First-principles data

Crystal; Symmetry; Theory; Mean hole mass [mₑ]
MgSb2O6; P-31m; r²SCAN, averaged at 300 K, over all directions; 3.81
wurtzite-derived CdGeN2; -; r²SCAN+rVV10, averaged at 300 K; 1.47
Cs2AgSbCl6 double perovskite; Fm-3m; r²SCAN+rVV10, averaged at 300 K; 0.42
SnLi2TeO6; Pnn2, #34; r²SCAN, averaged at 300 K, over all directions; 2.84